Calculated properties

Calculations on an O substitutional on Se in BaAsSe₃ (space group P2₁/c) (atomic position 4e: 0.13, 0.19, 0.95) with r²SCAN+rVV10 with HSE06 band edges (remark: further charges may be stable) yield a no. of unpaired electrons for defect charge +1 of 1 and a no. of unpaired electrons for defect charge 0 of 0.00.

With r²SCAN+rVV10 with HSE06 band edges, we obtain for a Sb substitutional on Sn in AgCuZnSnTe₄ (space group I4̄) a no. of unpaired electrons for defect charge +1 of 0.00 and a no. of unpaired electrons for defect charge 0 of 1.